{"compound": "the gas-phase dissociation Zr(O)H⁻ → ZrH⁻ + O", "method": "ωB97M-V//ωB97X-D3(BJ)", "remark": "not checked against measurements", "dissociation energy at 0 K [eV]": 8.29}
{"compound": "loss of neutral SiH3O from GaCl2(OSiH3)⁻ to form GaCl2⁻ in the gas phase", "method": "ωB97M-V//ωB97X-D3(BJ)", "remark": "not checked against measurements", "dissociation energy at 0 K [eV]": 3.03}
{"compound": "gas-phase dissociation 1-C4H8⁺ → CH3CHCHCH2 + H⁺", "system": "parent molecule: 1-butene", "method": "ωB97M-V//ωB97X-D3(BJ)", "remark": "not checked against measurements", "dissociation energy at 0 K [eV]": 7.69}
{"compound": "the gas-phase dissociation AsHEt⁺ → AsH + C2H5⁺", "method": "ωB97M-V//ωB97X-D3(BJ)", "remark": "not checked against measurements", "dissociation energy at 0 K [eV]": 2.52}
{"compound": "gas-phase dissociation BCl2(OiPr)⁺ → BCl2⁺ + OiPr", "method": "ωB97M-V//ωB97X-D3(BJ)", "remark": "not checked against measurements", "dissociation energy at 0 K [eV]": 2.79}
{"compound": "removal of one neutral chlorine atom from ReO2Cl⁺ in vacuum to leave ReO2⁺", "method": "ωB97M-V//ωB97X-D3(BJ)", "remark": "not checked against measurements; a ground state's spin is unsure", "dissociation energy at 0 K [eV]": 4.20}
{"compound": "the gas-phase dissociation SnCl3(OSiH3)⁺ → SnCl2(OSiH3)⁺ + Cl", "method": "ωB97M-V//ωB97X-D3(BJ)", "remark": "not checked against measurements; the ion is at best metastable", "dissociation energy at 0 K [eV]": 1.51}
{"compound": "gas-phase dissociation Sn(iPr)(NMe2)2⁺ → Sn(NMe2)2 + iPr⁺", "method": "ωB97M-V//ωB97X-D3(BJ)", "remark": "not checked against measurements", "dissociation energy at 0 K [eV]": 1.92}